First-principles data

r2SCAN predicts that Laves phase Mg2Cu3Si has a density of 5.31 g/cm³, an energy above competing phases of -75 meV/atom, a cohesive energy of 3.54 eV/atom and a states at Fermi level of 0.20 per eV per atom. r2SCAN gives MnP-type RuP a density of 8.13 g/cm³, an energy above competing phases of -25 meV/atom, a cohesive energy of 5.47 eV/atom and a states at Fermi level of 0.19 per eV per atom. When RuP (Pnma) is measured, the density is 8.194 g/cm³ (x-ray). r2SCAN gives Hf2Zr2AuC3 [P6_3/mmc] a density of 10.90 g/cm³, an energy above competing phases of 25 meV/atom, a cohesive energy of 7.23 eV/atom and a states at Fermi level of 0.46 per eV per atom. r2SCAN predicts that L21 Ni2MnGe has a density of 8.48 g/cm³, an energy above competing phases of 27 meV/atom, a cohesive energy of 4.38 eV/atom and a states at Fermi level of 0.52 per eV per atom. r²SCAN+rVV10 predicts that SrPtSi [P2_13] has a density of 7.56 g/cm³, an energy above competing phases of -151 meV/atom, a cohesive energy of 5.37 eV/atom and a states at Fermi level of 0.17 per eV per atom. r2SCAN predicts that Sc2Mg2Hf [I4/mmm] has a density of 4.56 g/cm³, an energy above competing phases of 1 meV/atom, a cohesive energy of 3.61 eV/atom and a states at Fermi level of 0.73 per eV per atom. r2SCAN gives Sc6SbSe3 [P2_1/m] a density of 4.66 g/cm³, an energy above competing phases of 94 meV/atom, a cohesive energy of 4.71 eV/atom and a states at Fermi level of 0.61 per eV per atom. r²SCAN+rVV10 gives Zr4AuIn3 [P4/mmm] a density of 8.94 g/cm³, an energy above competing phases of 8 meV/atom, a cohesive energy of 4.94 eV/atom and a states at Fermi level of 0.56 per eV per atom.